We ran DFT (PBE) on ScIn$_{2}$GaO$_{6}$ in R3, #146 (-2% (0001) biaxial strain) and found that its lattice constant a is 5.298 Å, its lattice constant c is 14.65 Å, its density is 6.157 g/cm³, its mean distance to the nearest neighbour is 2.052 Å, its shortest distance from In to its first shell of neighbours is 2.108 Å and its longest distance from In to its first shell of neighbours is 2.307 Å.

We ran PET-OMAD-S (machine-learned potential) on Sn2Si4CGe5 in P1 (+4.5% shear strain between [001] and [010]) and found that its energy relative to the unstrained cell is 5.763 meV/atom and its shear stress is 1.905 GPa.

We ran DFT (r2SCAN) on VPt$_{2}$Si$_{3}$ in Pmc2$_{1}$, #26 (+2.4% biaxial strain in (001), no Poisson relaxation) and found that its mean distance to the nearest neighbour is 2.453 Å, its shortest distance from Si to its first shell of neighbours is 2.397 Å and its longest distance from Si to its first shell of neighbours is 3.053 Å.

When Ag2Cu2Al in Immm (-2.4% biaxial strain in the (100) plane) is calculated with DFT (r2SCAN), the longest distance from Al to its first shell of neighbours is 2.905 Å and the strain normal to the (100) plane is 3.056 %.

When PtNi3Si4 in R3 is calculated with DFT (PBEsol), the lattice constant a is 6.494 Å, the lattice constant c is 7.902 Å, the density is 8.346 g/cm³ and the mean distance to the nearest neighbour is 2.362 Å.

When TaWAs$_{2}$ in Pmm2, #25 (-2.4% (100) biaxial strain) is calculated with DFT (r2SCAN), the density of states within about 0.2 eV of the Fermi level is 0.366 states/eV per atom, the mean Fermi velocity is 4.396 10⁵ m/s, the energy relative to the unstrained cell is 24.49 meV/atom and the mean in-plane stress, positive in tension is -9.852 GPa.

When ordered Sn$_{0.5}$Ge$_{0.25}$Si$_{0.25}$ in Pm, #6 is calculated with HSE03 (remark: doubtful: the step to a band edge, which was taken from another method's bands, may not hold here), the calculated band gap is 0.00 eV.

When SnSi2 in Cm is calculated with r2SCAN+D3(BJ), the volume is 24.3 Å³/atom.